Computed values

r²SCAN+rVV10, from the Fermi surface run on cubic Y₄MgAg₃ in Im3̄m finished: mean plasma energy ħω_p = 3.14 eV
r²SCAN, from the Fermi surface run on YScTi in P63/mmc finished: mean plasma energy ħω_p = 1.65 eV
r²SCAN, from the Fermi surface run on tetragonal BiGa₂O₆ in P4₂/mnm finished: mean plasma energy ħω_p = 1.18 eV
r²SCAN, from the Fermi surface run on rhombohedral Mg₂Ti₃N₅ in R3̄m finished: mean plasma energy ħω_p = 2.92 eV